DFT (r2SCAN) predicts that an O vacancy with added H near the interface of amorphous Al2O3 on bixbyite In2O3(001) (5.2 Å into the amorphous Al2O3 from interface 1) (remark: one site in one model; a metastable level in HSE06; the passivant doesn't stay bonded at the defect; includes a wider rearrangement of the stack; the same calculation in HSE06 missed its lab check) has a transition level above valence band of bixbyite In2O3 (+2/+1) of 0.58 eV.